BiSbSe3 (space group R3m), at 3 GPa by PET-OMat-S+D3(BJ) (machine-learned potential) → softest optical mode frequency at q = 0 (negative if unstable) 51.88 cm-1
BaMgAu2Sn (space group I-4m2, #119) by HSE → theoretical band gap 0.0 eV
In7N3Sb4 (space group R3, #146) by HISS+SOC → average volume per atom 24 A^3/atom
ordered Cd0.75Zn0.25O (space group R3m, #160) by MACE-MPA-0 (machine-learned potential) → average volume per atom 16 A^3/atom